| compound | symmetry | method | calculated density [g/cc] | energy relative to competing phases [meV/atom] | cohesive energy (E_coh) [eV per atom] |
|---|---|---|---|---|---|
| Cd₃GeO₅ | P4/nmm, No. 129 | r2SCAN+rVV10 | 6.71 | 23 | 4.00 |
| K3AlS3 | C2/m | DFT (r2SCAN) | 2.00 | -81 | 3.64 |